Computed values

## TiSiO4 (space group Cmmm), -2.25% biaxial strain in the (010) plane
rigid-ion Morse (force field) results
E(ε) − E(0): 20.75 meV/atom
avg. in-plane stress (+ = tension): -16.43 GPa

## Mn$_{3}$Sn (space group P6$_{3}$/mmc), no spin
DFT-r2SCAN results
remark: doubtful: it includes the strain energy of another functional's geometry
ΔE vs. FM start: 687.4 meV per Mn atom

## MgZn$_{3}$O$_{4}$ (space group Pmm2)
revPBE results
remark: doubtful
reciprocal of the direction-averaged inverse hole effective mass: 0.662 m_0

## fluorite-type nickel disilicide
DFT-PBEsol results
frequency of the lowest Γ-point optical mode (negative values denote imaginary frequencies): 310.0 1/cm

## GaInO3 (space group R3c), -1.5% biaxial strain in the (0001) plane
DFT-PBE results
effective mass of electrons: 0.18 m_0

## Hf2SiN4 (space group Imma)
PBE0@PBE results
calculated E$_{gap}$: 2.89 eV

## cubic cesium lead tribromide (space group Pm$\bar{3}$m)
GW (G₀W₀@PBEsol) results
calculated E$_{gap}$: 2.47 eV

## CsCl-type HfRu
CHGNet 0.3.0 (machine-learned potential) results
remark: without LO-TO splitting
top zone-centre optical mode: 36 1/cm

## Si5C3Ge2 (space group I-4m2), +3% biaxial strain in the (001) plane
DFT-r2SCAN results
DOS within ~0.2 eV of E$_{F}$: 0.061 states/eV per atom
E(ε) − E(0): 14.68 meV/atom
avg. in-plane stress (+ = tension): 5.925 GPa

## HfTiMoN3 (space group I4mm)
PBE+SOC results
remark: doubtful: the k-mesh, or the interpolation on it, may be too coarse
DOS within ~0.2 eV of E$_{F}$: 0.402 states/eV per atom

## In2Al4Sb3As3 (space group Cm)
WC results
volume: 28.0 Å³ per atom

## YAlGa2N4 (space group I-4), +0.8% uniaxial strain along [001]
DFT-PBEsol results
effective mass of electrons: 0.26 m_0